formula	symmetry	system	expt.	functional	formation energy per atom [eV/atom]
cubic NpN	Fm-3m	-	formation enthalpy -305 kJ/mol (298.15 K, assessed value, from vaporisation data near 2000 K, vapour pressure measurements)	DFT (r2SCAN)	-1.55
rhombohedral HfZrReTc$_3$	R3m	-	-	DFT (r2SCAN)	-0.36
BaNi3V2O8(OH)2	R-3m	-	-	r2SCAN+U+rVV10	-2.00
rhombohedral Li$_8$Ni$_{19}$O$_{27}$	R3m	-	-	r2SCAN+U	-1.33
Bi2O2BrCl	P4mm	-	-	r2SCAN+D4	-1.38
orthorhombic LiEuF$_3$	Pnma	-	-	DFT (r2SCAN)	-3.70
LiSnF3	P63mc	-	-	rev-vdW-DF2	-2.63
KGaO2	P41212	-	-	DFT (r2SCAN)	-2.02
trigonal RaCa$_2$Cl$_6$	P-31m	-	-	r2SCAN+rVV10	-2.81
MgAl2Ge2	P-3m1	-	-	DFT (PBE)	-0.09
cubic YPd$_6$Tl	Fm-3m	-	-	DFT (r2SCAN)	-0.54
NaFe2O3	P-3m1	-	-	DFT (r2SCAN)	-1.61
LiZnP	R3m	-	-	DFT (r2SCAN)	-0.57
GdMgIr4	F-43m	-	-	DFT (r2SCAN)	-0.56
tetragonal Ca$_2$CoH$_5$	I4mm	-	-	DFT (r2SCAN)	-0.56
monoclinic Zn$_2$Pt$_3$O$_8$	C2/m	non-spin-polarized	-	DFT (r2SCAN)	-0.91